Calculated properties

The point defect Mg_i in cubic ordered In0.75Al0.25As (P-43m, #215) (atomically ordered alloy) was studied in DD-RSH-CAM, where its r_min(Mg–As), charge state q = +2 equals 2.59 Å.